First-principles data

[r2SCAN+U] MgCoO3 (P-1): net magnetic moment μ = 0.00 μB/atom
[DFT-r2SCAN] Os₂TcSb₆ (Pnnm, no. 58) (remark: the magnetic order is undecided): net magnetic moment μ = 0.11 μB/atom
[r2SCAN+rVV10] AgBa₂Sb (Fm3̄m, no. 225): net magnetic moment μ = 0.00 μB/atom
[r2SCAN+rVV10] SiO₂ (silica) (P3₁21, no. 152): net magnetic moment μ = 0.00 μB/atom
[r2SCAN+rVV10] Cr₂InBS₆ (P2₁/c, no. 14): net magnetic moment μ = 0.00 μB/atom
[DFT-r2SCAN] Mo2CrB2 (P4/mbm): net magnetic moment μ = 0.00 μB/atom
[r2SCAN+rVV10] GaCuCs₄Po₄ (I222, no. 23): net magnetic moment μ = 0.00 μB/atom
[r2SCAN+rVV10] InRuAs₂ (P4/mbm, no. 127): net magnetic moment μ = 0.00 μB/atom